DFT results

Q: What does r2SCAN+rVV10 give for a Pca2_1 ZrO2 (101) slab in vacuum (6 cation layers) (polar axis c, with 1 × (F⁻ added on the positive face and O replaced by F on the negative face) per 37 Å² cell) (remark: not checked against measurements; the bare film is only metastable)?
A: The formation energy per surface charge pair from the bare film and HF, with H2O as byproduct (negative values are favorable) is -3.872 eV and the change in ionization potential relative to the bare film (from the bulk VBM, averaged over both surfaces) is 0.76 eV.

Q: What does r2SCAN+rVV10 give for a Pca2_1 Hf0.5Zr0.5O2 (011) slab in vacuum (8 cation layers) (polar axis c, Hf and Zr in alternate planes, with 3 HCl taken up on each face per 37 Å² cell) (remark: not checked against measurements; includes the effect of the field from its faces' net charge; the bare film is only metastable; it may have no barrier to the lower form; only metastable)?
A: The binding energy per adsorbed HCl relative to the pristine film (negative for favorable binding) is -1.629 eV.

Task: estimate the LDA on r2SCAN+rVV10 geometries result for a free-standing (011) film of 4 cation layers cut from polar orthorhombic (Pca21) HfO2 (polar axis c, with 1 × (F⁻ added on the positive face and O replaced by F on the negative face) per 37 Å² cell) (remark: not checked against measurements; the bare film is only metastable).
Answer: formation energy per surface charge pair from the bare film and HF, with H2O as byproduct (negative values are favorable) -4.437 eV